Computed values

We ran rev-vdW-DF2 on AlBNP (space group P3m1, #156) and found that its ΔEf is -0.41 eV per atom.

When Cr₂P (space group I4₁/amd, #141) is calculated with revPBE (remark: doubtful: it includes the strain energy of another functional's geometry), the ΔEf is 0.32 eV per atom.

We ran MACE-MPA-0 (machine-learned potential) on ordered Ta₀.₂₅Nb₀.₇₅P (space group P1, #1) (P1 order with 38% unlike pairs) and found that its ΔEf is -0.95 eV per atom.

When FeHg₁₃ (space group C2/m, #12) is calculated with DFT-PBEsol, the ΔEf is 0.10 eV per atom.

We ran PET-MAD-S 1.6 (machine-learned potential) on Ti₂VCN₂ (space group Imm2, #44) and found that its ΔEf is -1.47 eV per atom.

When Cs2NiO2 (space group I4/mmm) is calculated with DFT-PBE (remark: doubtful: it includes the strain energy of another functional's geometry), the ΔEf is -1.11 eV per atom.

We ran DFT-PBEsol on 18R-ZnS (started as R3m (form 1)) and found that its ΔEf is -0.91 eV per atom. Measurements on ZnS (zincblende, F-43m) find a formation enthalpy of -206 kJ/mol, or -1.068 eV/atom (298.15 K).

We ran SevenNet-0 (machine-learned potential) on SrZrGaSb (space group Amm2) (remark: doubtful: it relaxed to a cell whose proportions differ from the given one's by over 8%) and found that its ΔEf is -0.50 eV per atom.